Calculated properties

Q: What does Boltzmann equation in r2SCAN give for layered lithium niobite (temperature: 300)?
A: The mean lattice thermal conductivity in r2SCAN at 300 K is 19.9 W/(m K), the lattice thermal conductivity in its worst direction at 300 K by the Boltzmann equation in r2SCAN is 5.26 W/(m K), the ratio of the best direction's lattice thermal conductivity to the worst's at 300 K by the Boltzmann equation in r2SCAN is 5.17, the mean width of the phonons, as a share of their frequency, at 300 K by the Boltzmann equation in r2SCAN is 1.61 % and the share of the lattice thermal conductivity that is tunnelling between modes at 300 K by the Boltzmann equation in r2SCAN is 0.83 %.